DFT results

| formula | theory | interface energy [J/m2] |
|---|---|---|
| film of YCu2 on diamond(110) | DFT-r2SCAN | 3.90 |
| film of Pt7Cu on AlGaN2(000-1) | DFT-r2SCAN | 0.64 |
| Pd2Ga on SiGe(001) | DFT-r2SCAN | 0.48 |
| RhSn2 on BAs(110) | DFT-r2SCAN | 1.27 |
| film of NbH2 on AlGaN2(0001) | DFT-r2SCAN | -0.30 |
| film of CrB on ZnS(001) | DFT-r2SCAN | 2.30 |
| GdSi2 on InP(001) | DFT-r2SCAN | -0.55 |
| film of Mo3Si on O-terminated diamond(001) | DFT-r2SCAN | -1.13 |
| film of HfMo2 on ZnO(000-1) | DFT-r2SCAN | -3.65 |
| film of LaIr5 on SiGe(001) | DFT-r2SCAN | -1.26 |
| film of Zr2Si on Si(110), with Ag segregation | DFT-r2SCAN | 0.81 |
| film of Au2Pb on AlGaN2(10-10) | DFT-r2SCAN | 1.50 |
| ScPt3 on AlGaAs2(001) | DFT-r2SCAN | 0.38 |
| film of Bi on CdSe(0001) | DFT-r2SCAN | 0.50 |
| film of Mg on GaN(000-1) | DFT-r2SCAN | -1.03 |
| film of Sc3Si5 on 4H-SiC(000-1) | DFT-r2SCAN | 1.32 |
| film of Mo5Si3 on Si(111), with Bi segregation | DFT-r2SCAN | 1.46 |
| film of TiAl on α-Ga2O3(0001) | DFT-r2SCAN | -3.77 |
| film of CaSi on Si(001), with Pt segregation | DFT-r2SCAN | 0.26 |
| film of Nb3Pt on Ga2AsSb(110) | DFT-r2SCAN | 0.67 |
| film of ZrGa2 on GaN(0001) | DFT-r2SCAN | 0.37 |
| film of Zn on InGaAs2(001) | DFT-r2SCAN | 0.54 |
| NiSi on Si(001), with segregated Se | DFT-r2SCAN | 1.30 |
| film of NiSi on AlN(000-1) | DFT-r2SCAN | 2.04 |
| film of Nb5Si3 on Si(111), with Se segregation | DFT-r2SCAN | 1.18 |
| film of YGa2 on CdTe(110) | DFT-r2SCAN | 0.33 |
| film of Nb3Ga on CdS(0001) | DFT-r2SCAN | -0.34 |
| film of TiSb2 on β-Ga2O3(100) | DFT-r2SCAN | -0.43 |
| film of HfN on α-Ga2O3(0001) | DFT-r2SCAN | -2.19 |
| film of Pt3Zn on SiGe(001) | DFT-r2SCAN | -1.08 |
| NiB on c-BN(110) | DFT-r2SCAN | 3.82 |
| film of ErH2 on AlGaAs2(001) | DFT-r2SCAN | -0.04 |